First-principles data

monoclinic NaZr2TiF11 (sodium zirconium titanium fluoride) in C2/m
functional: HSE06
computed widest gap in the density of states around EF: 6.701 eV
computed E_gap (HOMO-LUMO): 1.433 eV
maximum atom-resolved spin moment: 1.476 μB

hexagonal intermetallic Y3Pd3Ag2 in P63/mcm
functional: PBEsol
near-Fermi-level density of states (DOS, window half-width ≈ 0.4 eV): 0.633 states/eV per atom

(110)-oriented tetragonal intermetallic WRh3Al2 surface in P4/mmm, 12.1 Å thick layer
functional: HSE06
WF: 4.7 eV

orthorhombic Sr2Ag2TeSBr2 in Imma
functional: PBEsol
formation enthalpy: -1.2 eV per atom

tetragonal ordered In0.5Ga0.5P0.25As0.75 in P-4m2
functional: r2SCAN
lattice parameter along the a axis: 4.122 Å
unit cell dimension c: 11.72 Å

(010)-oriented orthorhombic intermetallic HfTa5Mn6 surface in Cmmm, 19.4 Å thick layer
functional: r2SCAN
near-Fermi-level density of states (DOS, window half-width ≈ 0.2 eV): 0.448 states/eV per atom
spin polarization ratio near the Fermi energy: -35.79 %
maximum atom-resolved spin moment: 2.769 μB

Cs2TaBr6 in P-3m1, (0001) surface, 18.8 Å film
functional: r2SCAN
near-Fermi-level density of states (DOS, window half-width ≈ 0.2 eV): 1.163 states/eV per atom

tetragonal Mn2FeB2 (manganese iron boride) in P4/mbm, (101) surface, 9.0 Å thick layer
functional: BEEF-vdW
magnetization M: 1.1 Bohr magnetons per atom

tetragonal Sr2Sc2Bi2S (strontium scandium bismuth sulfide) in I4/mmm, (100) surface, 12.2 Å thick layer
functional: HSE06
near-Fermi-level density of states (DOS, window half-width ≈ 0.2 eV): 0.581 states/eV per atom

monoclinic Zn2SnSe2S2 in P2
functional: revTPSS
computed band gap Eg: 0.8 eV

ilmenite cadmium metastannate in R-3, P_Sn center, 1 out of 8
functional: r2SCAN
substitution energy E_sub: 0.6 eV

(001)-oriented monoclinic intermetallic Pd2Au2Ag3 surface in C2/m, 12.5 Å thick layer
functional: HISS
WF: 4.2 eV

RbPtO6I in P312
functional: vdW-DF2
remark: doubtful: it includes the strain energy of another functional's geometry
formation enthalpy: -0.5 eV per atom

triclinic CaAsP2 in P-1
functional: PBEsol
volume per atom: 21 Å3/atom

trigonal ordered In2.5Al0.5N2As in P3m1
functional: WC
near-Fermi-level density of states (DOS, window half-width ≈ 0.4 eV): 0.162 states/eV per atom

tetragonal Ba3Sn2O7 (barium tin oxide) in I4/mmm, substitutional vanadium impurity at the Sn site, 1 out of 4
functional: r²SCAN+rVV10
total spin magnetic moment of the cell: 1 μB
maximum atom-resolved spin moment: 0.832 μB

orthorhombic BaHSeBr in Cmc21
functional: PET-OMat-S (machine-learned potential)
volume per atom: 32 Å3/atom

V4Mo, (0001) film, about 9 Å thick ({111} on the underlying cubic axes)
functional: HSEsol
computed band gap Eg: 0.0 eV

rhombohedral intermetallic Sc2Hf2Co3 in R-3m, Zr_Sc center, 1 out of 8
functional: r²SCAN+SOC
near-Fermi-level density of states (DOS, window half-width ≈ 0.4 eV): 0.524 states/eV per atom

(10-10)-oriented hexagonal intermetallic Y2RhGa3 surface in P63/mmc, 14.2 Å thick layer
functional: HSE06
computed band gap Eg: 0.0 eV

MnP-type platinum monosilicide, Pd_Si center, 1 out of 16
functional: MS0
remark: doubtful: it includes the strain energy of another functional's geometry
substitution energy E_sub: -0.1 eV

InGa2As2Sb in Imm2, (100) surface, 8.4 Å film
functional: r2SCAN
average distance from each atom to its closest neighbor: 2.510 Å
separation of the film's two opposite outermost atomic planes: 7.220 Å
shortest interatomic distance: 2.427 Å

rhombohedral AgHg3BiO6 (silver mercury bismuth oxide) in R-3c
functional: r2SCAN
electron band mass: 0.58 mₑ

(110)-oriented monoclinic NaO2Cl surface in C2/c, 12.9 Å thick layer
functional: SevenNet-0 (machine-learned potential)
γ_surf: 0.1 J/m^2